First-principles data

NdIr2Si2(113) slab [P4/nmm]
functional: r²SCAN
surface energy per unit area: 1.81 J/m^2

Pt2B [P-3m1]
functional: r2SCAN+D4
ΔHf: -0.18 eV per atom

Sr6P3N(0001) slab [R-3]
functional: r2SCAN+rVV10
remark: may be polar
surface energy per unit area: 0.73 J/m^2

tungsten (W) [P63/mmc], spin polarization neglected
functional: r²SCAN
theoretical density: 18.66 g/cm³
DOS at EF: 0.869 per eV per atom
experiment: W (Im-3m): density = 19.3 g/cm³ (bulk)

ScRhGe [Pnma]
functional: r²SCAN
shear elastic modulus: 66 GPa
E-modulus: 173 GPa

ordered Li4Sr1.5Ca1.5Si2N6 [P2]
functional: r²SCAN
bulk modulus B: 101 GPa

K2ZrGe2O7(001) slab [C2/c], another termination
functional: r2SCAN+rVV10
surface energy per unit area: 1.18 J/m^2

Rb2Ba3Sr8Te12 [R-3m]
functional: G0W0 with spin-orbit coupling
computed energy band gap: 2.79 eV

KGa3O5 [P212121]
functional: r²SCAN
bulk modulus B: 91 GPa

MgAl2SiC3 [P63mc]
functional: r²SCAN
theoretical density: 3.07 g/cm³
formation energy with respect to competing phases: 76 meV/atom
cohesive energy Ec: 5.35 eV per atom

Na8Bi7SbO24 [R3]
functional: HSE
theoretical density: 6.29 g/cm³
formation energy with respect to competing phases: 3 meV/atom

RuSiAsP [Pnma]
functional: r²SCAN
average volume per atom: 16.4 Å^3/atom

CaRu2O6 [P-31m], neutral O vacancy, O-rich
functional: r²SCAN
formation energy: 3.19 eV

PbAu8In7Se16 [P1]
functional: HSEsol
magnetization M: 0.00 μB per atom

Sr7Cu16PdO24 [Pmm2]
functional: r2SCAN+U
highest magnetic moment on any atom: 0.61 μ_B
net magnetization: 0.00 T

Sm4Ru7Ge6 [Im-3m]
functional: r²SCAN
ΔHf: -0.61 eV per atom